Computed values

We ran ωB97M-V without VV10//ωB97X-D3(BJ) on gaseous Ta(NtBu)Br (name: bromo(tert-butylimido)tantalum) (remark: a ground state's spin is unsure; spin-contaminated) and found that its molecular dipole moment is 1.28 D.
When Ge on In's site next to Si on In's site in bixbyite In2O3 (Ia-3) (charge +2, on the In site with 6 O at 2.13 to 2.23 Å) is calculated with r²SCAN, the net Bader charge of one oxygen atom located 1.3 Å from the centre of the defect is -1.49 e, the net Bader charge of one oxygen atom located 1.5 Å from the centre of the defect is -1.28 e, the net Bader charge of one oxygen atom located 2.3 Å from the centre of the defect is -1.50 e, the net Bader charge of one oxygen atom located 2.5 Å from the centre of the defect is -1.50 e, the net Bader charge of one oxygen atom located 2.6 Å from the centre of the defect is -1.29 e and the net Bader charge of one oxygen atom located 2.7 Å from the centre of the defect is -1.28 e.
When the decomposition of chemisorbed or physisorbed ScI2 to surface-bound ScI and I on Al/Sc-terminated Al3Sc(111) is calculated with optB88-vdW//rev-vdW-DF2 (remark: the same calculation in rev-vdW-DF2 missed its lab check), the intrinsic activation energy of the surface step, from the adsorbed reactant is 0.83 eV.
When the reaction CH3C(CH2)N* → CH3C(CH)N* + H* on Si-terminated hexagonal MoSi2(10-11) is calculated with rev-vdW-DF2, the C-H bond length in the transition state (breaking bond) is 1.55 Å, the rigid-slab imaginary frequency at the first-order saddle point, given as a positive number is 793 cm^-1, the total net Bader charge of the adsorbed species in the TS geometry is -1.93 e and the change in forward activation energy on including zero-point energy is -0.16 eV.
When a mercury-for-hafnium substitution in m-HfO2 (total magnetic moment 1 μB for q = -1 and 0 μB for q = -2) is calculated with r²SCAN (remark: such values missed their lab check), the Franck–Condon energy EFC in final charge state -1, from the ground-state geometry of initial charge state -2 is 0.64 eV, the Huang–Rhys factor for lattice relaxation after the charge-state change -2 → -1, evaluated in charge state -1 is 18, the effective harmonic phonon energy of the q = -1 potential energy curve in the -1/-2 configuration coordinate diagram is 24 meV, the Franck–Condon energy EFC in final charge state -2, from the ground-state geometry of initial charge state -1 is 0.82 eV, the Huang–Rhys factor for lattice relaxation after the charge-state change -1 → -2, evaluated in charge state -2 is 24 and the effective harmonic phonon energy of the q = -2 potential energy curve in the -1/-2 configuration coordinate diagram is 26 meV.
When interstitial Cr in cubic BAs (F-43m) (neutral) is calculated with HSE06 (partly with r2SCAN force constants) + T-matrix and Boltzmann transport (remark: the same calculation in r2SCAN missed its lab check; from a small supercell, whose images affect the defect strongly), the lattice thermal conductivity (LTC) with 1 × 10^17 defects/cm^3 at T = 300 K is 1550 W m⁻¹ K⁻¹, the lattice thermal conductivity at 300 K for a defect concentration of 1 × 10¹⁸ cm⁻³ is 1140 W m⁻¹ K⁻¹, the 300 K lattice thermal conductivity at a defect density of 1E19 cm-3 is 407 W m⁻¹ K⁻¹, the lattice thermal conductivity at 300 K for a defect concentration of 1 × 10²⁰ cm⁻³ is 125 W m⁻¹ K⁻¹ and the phonon heat conductivity for 1 × 10²¹ defects per cubic centimeter at 300 K is 50.8 W m⁻¹ K⁻¹.
When an O atom (bonded to 3 Si at 1.75 to 1.83 Å; 4.5 Å from the defect's centre; 3.3 Å into the amorphous SiO2 from the interface at the Si face (0001) of 4H-SiC) at an O vacancy (charge +2; 5.4 Å into the amorphous SiO2 from the interface at the Si face (0001) of 4H-SiC) in a stack of nitrided SiO2/4H-SiC (polar faces) is calculated with HSE06 ΔSCF (remark: atoms' shifts narrowly missed their lab check; one small model of the interface; atoms move off their sites), the XPS binding-energy shift of O 1s from the same atom's defect-free value is 2.98 eV.
When barium-doped tetragonal ZrO2 (space group P42/nmc) with Ba on 3.12% of its cation sites and compensating vacancies on 1.56% of its O sites (Zr31BaO63 SQS supercell, one configuration, matched to the polar phase's (001) plane at -3% biaxial strain, own lowest-energy orientation) is calculated with r2SCAN+rVV10 (remark: not checked against measurements), the shortest lattice parameter of the pseudocubic cell is 4.910 Å, the bpc (apc ≤ bpc ≤ cpc) is 5.133 Å and the longest pseudocubic lattice parameter is 5.276 Å.